PBEsol gives the point defect As_Te in Cu₂CdSnSe₂Te₂ (No. 42) (substituted fraction x = 1/8) a density of states within about 0.4 eV of the Fermi level of 0.271 states/eV per atom.

PBEsol predicts that TiCu₃Ag₅ (No. 44) has an energy of formation of 0.13 eV/atom.

r2SCAN+rVV10 gives Ni₃Cu₄ (No. 12) a volume of 11.1 Å³/atom.

HSE06 gives Li₂Ga₂SeS₃ (No. 5) a median energy of the optical transitions of 7.606 eV and an energy of mixing from LiGaS2 and LiGaSe2 in the I-42d structure of 3.792 meV/atom.

rev-vdW-DF2 predicts that an isolated sheet of TaSnS₄ (No. 12) (1L) has an energy of formation of -0.73 eV/atom.

PBEsol predicts that the point defect La_Sr in SrNi₂Si₂N (No. 139) (substituted fraction x = 1/5) has a substitution energy of -0.83 eV.

HSE06 predicts that a (0 0 1)-oriented surface of CoCu₈ (No. 139) (5.3-Å-thick slab) has a net moment of 0.19 μB/atom.

SCAN+rVV10 gives InGa₂AlS₆ (No. 15) (remark: doubtful) a hole mass (harmonic mean over directions) of 0.525 m_e.

vdW-DF2 predicts that Ti₃Ta₂NbGeSi₂ (No. 38) has a volume of 16.9 Å³/atom.

HSE06 predicts that Sc₅Cu₅O₁₃ (No. 1) has a calculated gap between filled and empty levels of 0.505 eV and a largest spin moment on one atom of 0.690 μB.

HSE06 gives a neutral Cu vacancy in Ru2CuO6 (P42/mnm) (36-atom cell, from the pure elements) (remark: doubtful: it includes the strain energy of another functional's geometry) a defect formation energy of 2.03 eV.

B3LYP gives SrAgCrSe₃ (No. 11) a calculated widest gap near the Fermi level of 1.366 eV, a calculated gap between filled and empty levels of 1.366 eV and a largest spin moment on one atom of 3.123 μB.